Computed values

NiAlO3 (R-3, rhombohedral) by WC => magnetic moment 0.20 μB/atom